Computed values

the reaction Ir(hfac)(CO)2(g) + 1/2 Si2H6(g) → Ir(s) + SiH3OC(CF3)(CHC(CF3)(O))(g) + 2 CO(g), hfac: hexafluoroacetylacetonate; optB88-vdW//rev-vdW-DF2 (remark: this method missed its lab check, putting depositions too far uphill); E$_{elec}$(products) − E$_{elec}$(reactants) 0.81 eV; thermodynamic driving force as ΔG of reaction at 200 °C, each gas at 1 bar -0.39 eV; thermodynamic driving force as ΔG of reaction at 300 °C, each gas at 1 bar -0.63 eV; thermodynamic driving force as ΔG of reaction at 400 °C, each gas at 1 bar -0.86 eV
wurtzite AlN [P6$_3$mc], arsenic incorporated on the nitrogen sublattice (As$_{\mathrm{N}}$), net spin 1 μB at charge +3 and 2 μB at charge +2; HSE06 (remark: the spin is unsure; a lower electronic state was found; such energies were too low in their lab check); vertical emission energy for radiative capture of an electron by the defect in charge state +3 2.54 eV; E$_{opt}$ (vertical), hole photoionization to the valence band from charge +3 3.05 eV
the gas-phase protolysis Ti(OH)F3 + H2O → Ti(OH)2F2 + HF; ωB97X-D3(BJ); length of the newly formed Ti–O bond in the first product 1.77 Å; Ti-O Mayer BO (bond formed, product 1) 1.07; Hirshfeld stockholder charge on the first product's titanium atom 0.76 e; H-F distance (new bond, second product) 0.93 Å; BO_Mayer(H–F) of the new bond in product 2 0.97
Si$_2$CN$_4$ [Aea2], chromium incorporated on the silicon sublattice (Cr$_{\mathrm{Si}}$), with chemical potentials relative to the elements of -1.75 eV for Cr and -2.98 eV for Si; r2SCAN with HSE06 band edges (remark: the host itself is unstable; the chemical potentials are unsure; an unsure finite-size correction; not checked against measurements); formation energy (charge -3, Fermi level at VBM) 15.23 eV
HCO adsorbed on Ru(0001) with an O precoverage of 9.8 nm⁻², 1.02 nm² cell; optB88-vdW//rev-vdW-DF2 (remark: the same calculation in rev-vdW-DF2 missed its lab check on clean surfaces); formation energy referenced to gas-phase CH$_4$, H$_2$O and H$_2$ 1.64 eV
α-cristobalite SiO$_2$(101) with a single-silanol density of 4.9 nm⁻², band of the umbrella of CH3 bonded to C (mixed with the wag of CH2 bonded to C and N; 2 modes per cell) at the reacting site after the step O-H* + SiMe3(NEt2) → O-SiMe2(NEt2)* + CH4, 1.6 nm² cell; rev-vdW-DF2 (remark: not checked against measurements; the product may have lower forms); I$_{IR}$ per cell (E ⊥ surface) 18 km/mol
β-phase Si$_3$N$_4$ (0001) surface with areal densities of 6.0 NH$_2$/nm² and 6.0 NH/nm², gain peak (mostly the wag of NH2 bonded to two Si) in the infrared difference spectrum (after less before, reacting groups only, field normal to the surface, 20 cm-1 line width) of the step N-H* + MoF6 → N-MoF5* + HF, 1.5 nm² cell; r2SCAN+rVV10 (remark: not checked against measurements; other bonds also changed, which the equation doesn't show; the product may have lower forms); increase in infrared intensity per cell (equivalent single line of the same height) 17 km/mol
amorphous In2O3, O atom (bonded to 4 In at 2.14 to 2.38 Å), defect-free, quenched sample 6; LAK on r2SCAN geometries (remark: such values missed their lab check; a learned potential made the glass; the sign means little, as η is near 1); ¹⁷O quadrupolar coupling constant C_Q 2.83 MHz
F-passivated 2×1 Si(100) surface with each dimer atom capped by a single F, one impact of a neutral 35 eV Ar atom, incident along the normal, aimed at a point 0.1 Å from the highest atom, which is F, on a line that passes 0.11 Å from F 1.5 Å above the top and 0.60 Å from Si at the top, slab at 0 K, depths below the host's highest atom, negative above it; r2SCAN molecular dynamics (remark: one trajectory, not a mean); kinetic energy of the impinging particle at a simulation time of 66.1 fs 0.62 eV; kinetic energy of the impinging particle at a simulation time of 105 fs 0.34 eV; kinetic energy of the impinging particle at a simulation time of 188.7 fs 0.22 eV; kinetic energy of the impinging particle at a simulation time of 272.4 fs 0.51 eV; kinetic energy of the impinging particle at a simulation time of 353.4 fs 0.40 eV; kinetic energy of the impinging particle at a simulation time of 437.4 fs 0.42 eV
zincblende GaAs, vacancy-tin pair (V$_{\mathrm{As}}$–Sn$_{\mathrm{Ga}}$), charge +1, spin 1/2, about Cs symmetry, nucleus: As with 4 Ga at 2.44 to 2.50 Å, 2.5 Å from the atom with the most spin; r2SCAN on HSE06 geometries (remark: this charge is never the stable one); arsenic-75 quadrupolar coupling constant C$_Q$ 19.2 MHz; spin density integrated over the atom's Voronoi cell 0.050 electrons
solid Re(C13H19)(CO)2 (C13H19 has SMILES C=CCCc1c(C)c(C)c(C)[c-]1C), molecular crystal, space group P21/c, 4 formula units per primitive cell; rev-vdW-DF2; ρ 2.088 g/cm^3; cell edge length parallel to the unique axis 13.534 Å
rutile SnO$_2$, interstitial antimony (Sb$_{\mathrm{i}}$) diffusion, path: the lowest for long-range travel along one line, charge +3; r2SCAN (remark: a rival form or path lies close; not checked against measurements); energy barrier to migration with the cell volume changed hydrostatically by -1.5% 1.454 eV; energy barrier to migration with the cell volume changed hydrostatically by +1.5% 1.541 eV; migration energy at -2% biaxial strain in the (001) plane 1.173 eV; migration energy at +2% biaxial strain in the (001) plane 1.824 eV; activation energy for migration in the most favorable orientation, uniaxially stressed along [100] to -1% strain 1.533 eV; activation energy for migration in the most favorable orientation, uniaxially stressed along [100] to +1% strain 1.598 eV
layered hexagonal GaN alloyed with Zn and Sn (8.33% and 8.33% of the cation sublattice, respectively), flat layers imposed, stress-free, one quasi-random Ga40Zn4Sn4N48 cell; r2SCAN+rVV10; average effective coordination number of N 3.5; average bond length l$_{av}$ of N 1.954 Å
Ti$_{30}$Si$_{45}$O$_{25}$ as a non-crystalline solid, melt-quenched, atoms at rest; LDA + Kubo-Greenwood on PBEsol geometries (remark: the same calculation in r2SCAN missed its lab check on glasses; glasses richer in Si come out far too low; its elements have begun to separate, so it may depend on the cell's size; a learned potential made the glass); resistivity at 0 K 248 μΩ·cm
Ni$_3$Si [Pm$\bar{3}$m], copper incorporated on the silicon sublattice (Cu$_{\mathrm{Si}}$); r2SCAN (remark: not checked against measurements); heat of solution of copper (references: bulk Cu and bulk Si) 2.22 eV
bare ($\bar{1}$11) surface of monoclinic HfO$_2$, Cl atom (in ClOS; bonded to S, and to Hf of the surface) of reacted SOCl2 (split into ClOS (on Hf and O) and Cl (on Hf)), coverage 0.76 per nm²; r2SCAN ΔSCF on r2SCAN+rVV10 geometries (remark: not checked against measurements; other products may be lower); ΔBE(Cl 2p3/2) vs. Cl bonded to S in SOCl$_2$(g) -2.30 eV; initial-state component of the Cl 2p3/2 binding energy shift with respect to Cl bound to S in gaseous SOCl$_2$ -0.65 eV; final-state term of ΔBE(Cl 2p3/2) vs. gas-phase SOCl$_2$ (reference Cl bonded to S) -1.65 eV
reaction Rh(cyclo[CH2CHCHCHCHCH])(EtCp)* → Rh(EtCp)* + cyclo[CH2CHCHCHCHCH]* on Rh(100); harmonic transition-state theory on r2SCAN+rVV10//rev-vdW-DF2 (remark: the same calculation in rev-vdW-DF2 missed its lab check on barriers; an adsorbate's ring lies on the surface, and has nearly left its metal; the barrier may be far too high, as the path may not begin at the reactant's lowest pose); base-10 logarithm of the forward reaction rate constant in s⁻¹ at 200 °C 3.0; base-10 logarithm of the forward reaction rate constant in s⁻¹ at 300 °C 4.7; base-10 logarithm of the forward reaction rate constant in s⁻¹ at 400 °C 5.9
Cl$_2$(ads) on freestanding ML-WS$_2$, coverage 0.72 per nm², intact; RPBE-D3//r2SCAN+rVV10 (remark: not checked against measurements); binding energy to the surface (negative if bound) -0.24 eV
reactant-side complex (gas-phase ligand exchange, ScHBr$_2$ + BH$_3$ → ScH$_2$Br + BH$_2$Br), singlet; ωB97X-D3(BJ); Mayer bond order (MBO) of the additional H–B bond linking the reactants 0.67; Hirshfeld charge of the first reactant fragment 0.18 e
amorphous Ga-Zn-O with Ga:Zn = 1:2, O atom (neighbours Ga at 1.89 Å (which has 5 O), Ga at 1.90 Å (3 O), Zn at 1.95 Å (4 O); 2.78 Å from the defect) at an O vacancy (charge +1; the missing O was bonded to 1 Ga and 2 Zn; nearest metals Ga at 1.6 Å, Zn at 1.9 Å, Zn at 2.1 Å, Ga at 2.9 Å and Zn at 3.4 Å); LAK on r2SCAN geometries (remark: a learned potential made the glass; this form is never the stable one in HSE06); s-orbital spin population in the atom's PAW sphere 0.007 electrons; spin-up minus spin-down p occupancy of the atom's PAW sphere 0.051 electrons
clean rutile GeO$_2$(110) surface, etch step ClF3(g) → ClF2 (on 1 O) + F (on 1 Ge) (ClF3 breaking its Cl-F bond), 1.07 nm² cell; r2SCAN+rVV10 (remark: sensitive to the slab's thickness); change in zero-point energy upon adsorption, before reaction 0.04 eV; vibrational zero-point correction to the product energy with respect to the infinitely separated reactants 0.04 eV
W(C$_2$H$_4$)Br* fragmentation step giving WBr* + C$_2$H$_4$* on an W(110) slab; r2SCAN+rVV10//rev-vdW-DF2 (remark: the same calculation in rev-vdW-DF2 missed its lab check); E$_a$ from the adsorbed reactant 1.57 eV
GaN(10-10), with one F on each top Ga and one H on each top N, recoil ejection of GaF from the surface, kick along the outward normal to the group GaF as a whole, which has 3 Ga-N bonds to the surface and whose Ga lies 1.60 Å below the highest atom, 0.99 nm² cell at 0 K; r2SCAN (remark: not checked against measurements); neutral GaF removal energy at frozen geometry 6.73 eV
a shorted capacitor of tetragonal (P4mm) PbTiO3 (001) between Ir(001) electrodes, 16 cation planes thick, ending in TiO2 below and PbO above, fcc Ir strained to fit the film, abrupt single-domain model, at the top electrode; RPBE on r2SCAN+rVV10 geometries (remark: the same calculation in r2SCAN+rVV10 missed its lab check; carriers spilled into the film in r2SCAN+rVV10, so barriers and fields reflect a pinned band edge, not the interface; includes any change in the interface's bonding); electron barrier with polarization pointing away from the electrode minus that with it pointing toward the electrode -0.21 eV
Hf(CH$_3$O)* → Hf* + CH$_3$O* on the Si-terminated HfSi(210) surface (b < c < a setting); optB88-vdW//rev-vdW-DF2 (remark: this method puts whole depositions too far uphill); reaction energy for separately adsorbed reactants and products 0.97 eV
amorphous 2:1:2 indium-gallium-zinc oxide, Ga atom (bonded to 5 O; 3.03 Å from the defect) at interstitial H (charge -1; as a hydroxyl; nearest metals Zn at 2.6 Å, Zn at 2.7 Å, In at 2.7 Å, Ga at 3.0 Å and Zn at 3.2 Å); HSE06 on r2SCAN geometries (remark: such values missed their lab check; a learned potential made the glass; it may ionize in a larger cell; metals trap two of the electrons, and in HSE06 such forms are almost never as stable as charge +1; includes a lasting rearrangement of the glass); ⁷¹Ga QCC (C_Q) -12.8 MHz
bare anatase TiO2(101), surface O atom (bonded to 2 Ti, and to Si of the adsorbate; 0.1 Å above the adsorbate-free surface's top heavy atom) beside reacted SiF4 (split into F3Si (on O and Ti) and F (on Ti)), coverage 0.86 per nm²; HSE06 ΔSCF on r2SCAN+rVV10 geometries (remark: its lab check passed, but had no case like this; other products may be lower); E$_B$(O 1s) (adsorbate-free surface E$_{vac}$ = 0, calibrated to one experimental line) 537.17 eV; O 1s core-level shift with respect to the substrate line 1.52 eV
parallel bilayer of GaSe-type AlSe on GaSe in AbbA BccB stacking, sites lettered from the bottom, anions in capitals, strained to a common lattice; r2SCAN+rVV10 (remark: not checked against measurements); interlayer distance between facing atomic planes 3.343 Å; electrostatic potential of the top vacuum region relative to the bottom one 25.8 mV; interlayer shear mode (SM) frequency for rigid layers 13.6 cm^-1; rigid-layer compressional mode frequency 26.4 cm^-1; areal density of electrons transferred from the bottom to the top layer -0.41 ×10¹² cm⁻²
4H-SiC, gold incorporated on the silicon sublattice (Au$_{\mathrm{Si}}$), 4H polytype, charge +1, spin 1, on the hexagonal site of Si, about Cs symmetry, nucleus: Si with 4 C at 1.86 to 1.89 Å, 3.78 Å from the atom with the most spin, mean of 2 alike; r2SCAN on HSE06 geometries (remark: the ground state is unsure; the isotropic part lacks core polarization); ²⁹Si isotropic hf coupling (A$_{xx}$ + A$_{yy}$ + A$_{zz}$)/3 9.42 MHz; anisotropic ²⁹Si hyperfine constant b (A∥ = a + 2b) -0.16 MHz
C GB diffusion, Σ13 (510)[001] symmetric tilt boundary in bcc Mo; RPBE (remark: the same calculation in r2SCAN missed its lab check); ΔE$_{seg}$ (reference: most stable solute site in bulk Mo, negative = segregation favored) -2.36 eV
first TS on the Ti–O cleavage pathway for F⁻ attack on the TiO$_2$ model cluster Ti(OH)$_3$-OTi(OH)$_3$ in aqueous solution, 1 further explicit water, etchant at 1 mol/L, a path on which the metal first binds the new group; at this point: Ti-F forms; ωB97M-V/SMD//B3LYP-D4; Wiberg bond index (WBI) for the Ti-O bond to the departing group 0.90; IAO atomic charge at the Ti centre 1.51 e; leaving O atom charge (IAO) -0.78 e; Ti-F Wiberg bond order (forming bond) 0.09
originally pristine wurtzite-type ZnO(10$\bar{1}$0) surface carrying 11.9 H adatoms per nm², 1.34 nm² cell; r2SCAN+rVV10 (remark: a rebuilt layer, which a real surface needn't reach); ⟨q$_{Bader}$⟩ before modification, lifted surface O bonded to 1 added H -1.26 e; Bader charge after modification (mean), lifted surface O bonded to 1 added H -1.23 e; O–Zn bond length before modification, averaged over the intact back bonds of raised surface O bonded to 1 added H 1.888 Å; avg. O–Zn backbond length, post-modification (intact bonds only, raised surface O with 1 added H attached) 1.961 Å